LAK gives Na₄Mg₂SeS₃ in P1, no. 1 an electron effective mass of 0.31 m_0.